HSE06 hybrid DFT predicts that BeAgLiGeS4 (space group I-4, tetragonal) has a V/N of 19.1 Å³ per atom.

DFT-LDA predicts that AlPd5Ni4Ti2 (space group P4/mmm, tetragonal) has a V/N of 12.6 Å³ per atom.

r2SCAN meta-GGA gives Al3Ga3Na6Te4O24 (space group I-43d, cubic) a V/N of 11.6 Å³ per atom.

HSE06+D3 predicts that CdAg2SiSe3S (space group Cm, monoclinic) has a V/N of 23.8 Å³ per atom.